At the DFT-LDA level, SnCdO2 (space group P4mm) (remark: doubtful: it includes the strain energy of another functional's geometry) shows a formation energy of -1.24 eV per atom.

According to PBE+D3, ordered Zn0.8Hg0.2Te (space group Imm2) has a formation energy of -0.34 eV per atom.

According to DFT-LDA, Hf2O8TiZr (space group I-42m) (remark: doubtful: it includes the strain energy of another functional's geometry) has a formation energy of -3.74 eV per atom.

According to PET-MAD-S 1.6 (machine-learned potential), HfN2SSe (space group I-4m2) has a formation energy of -0.20 eV per atom.

According to DFT-LDA, GeSi5C6 (space group P3m1) (remark: doubtful: it includes the strain energy of another functional's geometry) has a formation energy of -0.13 eV per atom.

According to DFT (PBEsol), tetragonal strontium hafnate (space group I4/mcm) has a formation energy of -3.48 eV per atom. In experiments on SrHfO3 (Pnma), the formation enthalpy is -426.26 kcal/mol (298 K).

At the MACE-MPA-0 (machine-learned potential) level, CdZnO2 (space group P3m1) shows a formation energy of -1.32 eV per atom.

At the DFT (PBEsol) level, ClPZr (space group P-4m2) shows a formation energy of -0.90 eV per atom.

According to DFT (PBEsol), Si10VW4 (space group I4/mmm) (remark: doubtful: it includes the strain energy of another functional's geometry) has a formation energy of -0.47 eV per atom.

At the vdW-DF-cx level, In4PbSi (space group R3m) shows a formation energy of 0.19 eV per atom.

According to MACE-MPA-0 (machine-learned potential), ε-TiH2 (space group I4/mmm) (remark: doubtful: it relaxed to a cell whose proportions differ from the given one's by over 8%) has a formation energy of -0.57 eV per atom. In experiments on it, the formation enthalpy is -144.3 kJ/mol, or -0.4985 eV/atom (298.15 K).

According to DFT (PBEsol), an isolated sheet of CrSe8Ta3 (remark: doubtful: it includes the strain energy of another functional's geometry) has a formation energy of -0.68 eV per atom.

According to LAK, SiTi (space group I-4m2) has a formation energy of -0.17 eV per atom. Experimentally, SiTi (orthorhombic, Pnma) has a formation enthalpy of -39.2 kcal/mol.

At the SevenNet-0+D3(BJ) (machine-learned potential) level, Al3As2Sb (space group P3m1) shows a formation energy of -0.30 eV per atom.

According to DFT (PBEsol), B3AlN2P2 (space group P3m1) has a formation energy of -0.57 eV per atom.

According to MS2, tantalum(V) oxide (space group Cmmm) (remark: doubtful: it includes the strain energy of another functional's geometry) has a formation energy of -2.93 eV per atom. In the lab, Ta2O5 (phase not stated) shows a formation enthalpy of -2090.9 kJ/mol (298 K).

According to DFT (PBE), digold trioxide (space group Fdd2) has a formation energy of 0.01 eV per atom. In experiments on it, the formation enthalpy is -12.98 kJ/mol (298 K).

At the optB88-vdW level, CN2NiTi2 (space group P3m1) shows a formation energy of -1.08 eV per atom.

At the PBE+D3(BJ) level, CaHgBr3 (space group R3c) (remark: doubtful: it includes the strain energy of another functional's geometry) shows a formation energy of -1.44 eV per atom.

At the optB86b-vdW level, stannite copper manganese tin sulfide (space group I-42m) (remark: doubtful: it includes the strain energy of another functional's geometry) shows a formation energy of -0.49 eV per atom.

According to DFT (PBEsol), GaSi11 (space group Cm) has a formation energy of 0.18 eV per atom.

According to DFT-LDA, Al2B3InN6 (space group P3m1) (remark: doubtful: it includes the strain energy of another functional's geometry) has a formation energy of -0.88 eV per atom.

At the r2SCAN meta-GGA level, LuScMn4O8 (space group C2/m) (remark: not the ground state; doubtful: it includes the strain energy of another functional's geometry) shows a formation energy of -2.64 eV per atom.

At the DFT (PBEsol) level, BiMg2O12Sb3 (space group Cmm2) shows a formation energy of -1.68 eV per atom.

At the r2SCAN meta-GGA level, YBiAl2O6 (space group P-3m1) shows a formation energy of -2.85 eV per atom.

According to r2SCAN meta-GGA, ordered Ge0.5Si0.5N (space group P3m1) (remark: doubtful: it includes the strain energy of another functional's geometry) has a formation energy of -0.54 eV per atom.

At the PET-OMat-S (machine-learned potential) level, AgGaSeTe (space group Fmmm) shows a formation energy of -0.19 eV per atom.

At the WC level, RuNiPt2 (space group P4/mmm) (remark: doubtful: it includes the strain energy of another functional's geometry) shows a formation energy of 0.06 eV per atom.

According to MACE-MPA-0 (machine-learned potential), magnesium telluride (space group F-43m) has a formation energy of -0.90 eV per atom. As measured, MgTe (wurtzite (B4), P63mc) has a formation enthalpy of -208 kJ/mol (298 K).

At the SevenNet-0 (machine-learned potential) level, stannite Ag2GeS4Zn shows a formation energy of -0.37 eV per atom. Experimentally, Ag2GeS4Zn (phase not stated) has a formation enthalpy of -0.5816 eV/atom (298.15 K, from equilibrium with GeS, Ge and ZnS, extrapolated from about 500 K, EMF of galvanic cells).

According to MACE-MPA-0 (machine-learned potential), BaAl2SnO6 (space group R32) has a formation energy of -2.43 eV per atom.

At the MACE-MPA-0 (machine-learned potential) level, Al5Ni (space group Amm2) shows a formation energy of -0.11 eV per atom.